4H-SiC(0001) slab with one H atom bonded to each top-layer Si atom, N atom (in C6H18HfN3; bonded to 2 C and Hf; one of 3 alike) of the adsorbed product of the step Si-H* + Hf(NMe2)4 → Si-Hf(NMe2)3* + HNMe2, coverage 1.02 per nm²; r2SCAN ΔSCF on r2SCAN+rVV10 geometries (remark: not checked against measurements; the product may have lower forms); N 1s binding energy shift relative to N bonded to 2 C and one Hf in gas-phase TDMAH 0.29 eV; initial-state (IS) shift of the N 1s core-electron binding energy from that of N attached to 2 C and Hf in gaseous Hf[N(CH₃)₂]₄ 1.46 eV; final-state contribution to the N 1s binding energy shift relative to N bonded to 2 C and Hf in gas-phase Hf(NMe2)4 -1.17 eV